## Al$_{2}$GeTe (space group I$\bar{4}$2d)
HSE06+D3 results
net magnetization: 0.00 μ_B/atom

## ordered RbNaSnSbBr$_{0.5}$Cl$_{0.5}$ (space group P$\bar{3}$m1)
HSE06+D3 results
calculated electronic band gap: 1.71 eV